| formula | symmetry | case | method | remark | result |
|---|---|---|---|---|---|
| Pd2Si | P-62m | (20-21)-oriented surface, outer planes as cut: Pd/Pd/Si/Pd at depths of 0.0/0.6/0.7/1.0 Å | r2SCAN+rVV10//rev-vdW-DF2 | not checked against measurements | surface energy (at mid-range chemical potentials) 1.88 J/m2 |
| In-Ga-Zn oxide (amorphous, 4:2:3 metal atomic ratio) | - | 13 O atoms (those within 4 Å of the defect) at an O vacancy (charge +2; the missing O was bonded to 1 In, 1 Ga and 2 Zn; nearest metals Zn at 2.3 Å, Zn at 2.3 Å, Ga at 2.9 Å, Ga at 3.2 Å and In at 3.7 Å) | r²SCAN | not checked against measurements; a learned potential made the glass; includes a lasting rearrangement of the glass; without the cell's charged background, about 0.2 eV higher per unit of positive charge | mean initial-state O 1s binding-energy shift (relative to the same atoms without the defect) 0.09 eV |